{"compound": "La₂O₃(0001) (hexagonal, hydroxylated, 10.0 OH/nm²)", "system": "C atom (in C9H24N3Zr; bonded to 2 H, N and C; one of 3 alike) of the adsorbed product of the step O-H* + Zr(NEtMe)4 → O-Zr(NEtMe)3* + HNEtMe, areal coverage of 0.83 per square nanometer", "method": "r2SCAN ΔSCF on r2SCAN+rVV10 geometries", "remark": "not checked against measurements; one of several forms of this termination; the surface is metastable, as it has a lower form; the product may have lower forms", "initial-state part of the C 1s shift (relative to C bonded to 2 H, N and C in gaseous Zr(NEtMe)4) [eV]": -0.41}
{"compound": "Ru(0001) slab with H adatoms in threefold fcc sites at full monolayer coverage", "system": "C atom (in C16H40N4Ta, which has no bond to the surface; bonded to N and 3 C) of reacted Ta(NtBu)(NEt2)3 (turned into C16H40N4Ta (with H from the slab, with no bond to the surface)), areal coverage of 0.63 per square nanometer", "method": "r2SCAN ΔSCF on r2SCAN+rVV10 geometries", "remark": "not checked against measurements; other products may be lower", "initial-state part of the C 1s shift (relative to C bonded to N and 3 C in gaseous Ta(NtBu)(NEt2)3, after adding the adsorbate-free surface's work function) [eV]": 2.18}